Computed values

At the DD-PBE0 on HSE06 geometries level, C on Si's site next to C on Si's site in alpha-quartz SiO2 in P3221 (charge +1, spin 1/2, about C1 symmetry, nucleus: Si with 4 O at 1.61 Å, 4.11 Å from the atom with the most spin) (remark: the isotropic part lacks core polarization) shows an isotropic hyperfine constant a(²⁹Si) of -1.69 MHz and a b(²⁹Si) (A∥ = a + 2b) of -0.42 MHz. At the HSE06 level, the (Si_i + Sb_Si) complex in silicon (Si) (charge 0, spin 1/2, about Cs symmetry, nucleus: Si with 3 Si at 2.30 to 2.34 Å and 1 Sb at 2.45 Å, part of the defect, 2.45 Å from the atom with the most spin) (remark: the isotropic part lacks core polarization) shows an isotropic hyperfine constant a(²⁹Si) of 8.45 MHz and a b(²⁹Si) (A∥ = a + 2b) of -1.07 MHz. According to DD-PBE0 on HSE06 geometries, the (Va_Si + O_C) complex in zinc-blende silicon carbide (3C polytype, charge +1, spin 3/2, about C3v symmetry, nucleus: Si with 4 C at 1.84 to 1.89 Å, 1.84 Å from the atom with the most spin, mean of 6 alike) (remark: a state with opposed spins is lower; not HSE06's ground state; the isotropic part lacks core polarization) has an isotropic hyperfine constant a(²⁹Si) of 10.1 MHz and a b(²⁹Si) (A∥ = a + 2b) of 0.18 MHz. According to PBEsol on HSE06 geometries, a Cr_Si center in β-silicon nitride in P63/m (charge -2, spin 2, about Cs symmetry, nucleus: Si with 4 N at 1.66 to 1.75 Å, 3.11 Å from the atom with the most spin, mean of 2 alike) (remark: the isotropic part lacks core polarization) has an isotropic hyperfine constant a(²⁹Si) of -11.1 MHz and a b(²⁹Si) (A∥ = a + 2b) of -0.62 MHz.